Computed values

Task: estimate the RPBE//rev-vdW-DF2 result for the reaction Ru(acac)3* → Ru(acac)2* + acac* on Ru(0001) precovered with 5.7 NH per nm² (1.59 nm² cell, acac: acetylacetonate) (remark: the barrier may be far too high, as the path may not begin at the reactant's lowest pose; DFT didn't follow the whole path; the clean surface's value is doubtful).
Answer: energy of the transition state less that on the clean surface, both relative to the gas 2.16 eV

Task: estimate the r2SCAN+rVV10//rev-vdW-DF2 result for bond cleavage in CH3OH* to yield CH3O* and H* on Ir(111) with an acetylacetonate adlayer of 3.1 ligands nm⁻² (1.61 nm² cell, acac: acetylacetonate) (remark: the same calculation in rev-vdW-DF2 missed its lab check on clean surfaces' barriers; the layer has a lower arrangement that the search missed; the layer rearranges into a higher form than its reference, and a lower one may exist; the search may have missed a lower arrangement of the layer; it binds differently on the clean surface; the clean surface's cell may differ in width).
Answer: energy of the transition state less that on the clean surface, both relative to the gas 0.45 eV

Q: What does optB88-vdW//rev-vdW-DF2 give for the reaction Rh(C2H4)2(acac)* → Rh(C2H4)(acac)* + C2H4* on Rh(211) precovered with 11.2 B per nm² (1.78 nm² cell, acac: acetylacetonate) (remark: the same calculation in rev-vdW-DF2 missed its lab check on clean surfaces' barriers; DFT didn't follow the whole path; it binds differently on the clean surface)?
A: The energy of the transition state less that on the clean surface, both relative to the gas is -0.19 eV.

Task: estimate the optB88-vdW//rev-vdW-DF2 result for the dissociation step *Mo(PF3)6 → *Mo(PF3)5 + *PF3 on O/Mo(110) with 6.8 O atoms per nm² already on the surface (simulation cell of 1.75 nm² in the surface plane) (remark: the same calculation in rev-vdW-DF2 missed its lab check on clean surfaces' barriers; the clean surface's cell may differ in width; the clean surface's value is doubtful).
Answer: energy of the transition state less that on the clean surface, both relative to the gas 0.17 eV